First-principles data

| compound | symmetry | system | method | result |
|---|---|---|---|---|
| Li2Ba3CaSi2N6 | Cc, no. 9 | - | DFT (r2SCAN) | density 4.46 g/cm^3; cohesive energy per atom 4.61 eV per atom |
| MnIr4Ga3 | Im-3m, no. 229 | - | DFT (r2SCAN) | density 15.50 g/cm^3; E_compound − E_competing phases -8 meV per atom; cohesive energy per atom 5.52 eV per atom; N(EF) 0.17 per eV per atom |
| Fe9Ga | P4/m, no. 83 | - | DFT (r2SCAN) | density 8.00 g/cm^3; E_compound − E_competing phases 10 meV per atom; cohesive energy per atom 4.53 eV per atom; N(EF) 0.58 per eV per atom |
| Pd2Cu10AuZn3Sb2 | I4/mmm | - | DFT (r2SCAN) | density 9.80 g/cm^3; E_compound − E_competing phases 58 meV per atom; cohesive energy per atom 3.44 eV per atom; N(EF) 0.31 per eV per atom |
| RuZn2H6 | R-3, no. 148 | - | DFT (r2SCAN) | density 4.72 g/cm^3; E_compound − E_competing phases 22 meV per atom; cohesive energy per atom 2.63 eV per atom |
| Hf3Co34Ga33 | P4/m, no. 83 | - | DFT (r2SCAN) | density 9.49 g/cm^3; E_compound − E_competing phases 38 meV per atom; cohesive energy per atom 4.11 eV per atom; N(EF) 0.28 per eV per atom |
| ScMn31Si8B12 | Pm | - | DFT (r2SCAN) | density 6.10 g/cm^3; E_compound − E_competing phases 78 meV per atom; cohesive energy per atom 4.47 eV per atom; N(EF) 0.40 per eV per atom |
| WB6O12 | R-3, no. 148 | - | DFT (r2SCAN) | density 2.73 g/cm^3; E_compound − E_competing phases 73 meV per atom; cohesive energy per atom 6.59 eV per atom |
| YNb3O6 | R-3, no. 148 | - | DFT (r2SCAN) | density 5.25 g/cm^3; E_compound − E_competing phases 136 meV per atom; cohesive energy per atom 6.90 eV per atom |
| MgCoO2 | P4/m | - | r2SCAN+U | density 5.04 g/cm^3; E_compound − E_competing phases 3 meV per atom |
| TiSi6(BH4)4F24 | C2, no. 5 | - | r2SCAN+rVV10 | density 1.96 g/cm^3; E_compound − E_competing phases 28 meV per atom; cohesive energy per atom 4.33 eV per atom |
| Sr5O4 | I4/m, no. 87 | - | DFT (r2SCAN) | density 4.60 g/cm^3; E_compound − E_competing phases 94 meV per atom; cohesive energy per atom 4.81 eV per atom |
| Ca16Hf15TeO48 | P1, no. 1 | - | PBE0 | density 6.84 g/cm^3; E_compound − E_competing phases 24 meV per atom |
| Mg4Mo2O9 | P-3c1, no. 165 | spin-paired calculation | r2SCAN+U | density 4.58 g/cm^3 |
| Bi2ZnO5 | Pbca | - | DFT (r2SCAN) | density 8.39 g/cm^3; E_compound − E_competing phases 33 meV per atom; cohesive energy per atom 3.73 eV per atom |
| PdGa5Al3O14 | P1 | - | DFT (r2SCAN) | density 5.82 g/cm^3; cohesive energy per atom 5.23 eV per atom |
| Zr2TeI2 | P6_3/mmc, no. 194 | - | optB86b-vdW | density 6.70 g/cm^3; E_compound − E_competing phases 8 meV per atom; N(EF) 0.12 per eV per atom |
| Fe2Al3Si | Fd-3m | - | DFT (r2SCAN) | density 4.75 g/cm^3; E_compound − E_competing phases 8 meV per atom; cohesive energy per atom 4.38 eV per atom; N(EF) 0.32 per eV per atom |
| NiPt2Si6 | Immm, no. 71 | - | DFT (r2SCAN) | density 7.59 g/cm^3; E_compound − E_competing phases 37 meV per atom; cohesive energy per atom 5.28 eV per atom; N(EF) 0.25 per eV per atom |
| ScTi5N4 | C2/m | - | DFT (r2SCAN) | density 4.78 g/cm^3; E_compound − E_competing phases 31 meV per atom; cohesive energy per atom 6.34 eV per atom; N(EF) 0.42 per eV per atom |
| LaNiZn | Pnma, no. 62 | - | DFT (r2SCAN) | density 7.48 g/cm^3; E_compound − E_competing phases 5 meV per atom; cohesive energy per atom 3.71 eV per atom; N(EF) 0.69 per eV per atom |
| RbV4O10 | Immm, no. 71 | - | DFT (r2SCAN) | density 2.39 g/cm^3; E_compound − E_competing phases 12 meV per atom; cohesive energy per atom 5.73 eV per atom; N(EF) 0.12 per eV per atom |
| Yb2Zr4Nb4C9 | R-3m, no. 166 | - | DFT (r2SCAN) | density 7.82 g/cm^3; E_compound − E_competing phases 6 meV per atom; cohesive energy per atom 7.11 eV per atom; N(EF) 0.41 per eV per atom |
| Sc4Ag3Zn3 | P4/mmm | - | DFT (r2SCAN) | density 6.30 g/cm^3; E_compound − E_competing phases 48 meV per atom; cohesive energy per atom 3.22 eV per atom; N(EF) 0.69 per eV per atom |